First-principles data

amorphous P<sub>12</sub>Ge<sub>9</sub>Te<sub>41</sub>S<sub>38</sub> was studied in r²SCAN with HSE06's shift (remark: a learned potential made the glass; this method failed a lab check: Tauc gap, between like materials), where its calculated E<sub>g</sub> (Tauc) equals 0.907 eV.

Within r²SCAN with HSE06's shift, amorphous Sb<sub>40</sub>As<sub>7</sub>Se<sub>53</sub> (remark: a learned potential made the glass; this method failed a lab check: Tauc gap, between like materials) is found to have a calculated E<sub>g</sub> (Tauc) of 1.15 eV.